DFT results

Q: What does HSE06 (relaxed in HSE06) give for H_O in a-InSnO (In:Sn = 1:1) (remark: a learned potential made the glass; not checked against measurements)?
A: The SD over sites of the vacancy-filling reaction energy per H atom, H2 gas as source, charge 0 before and +1 after filling, E_F = E_CBM is 0.35 eV and the SD over sites of the vacancy-filling reaction energy per H atom, H2 gas as source, charge +2 before and +1 after filling, E_F = E_CBM is 0.36 eV.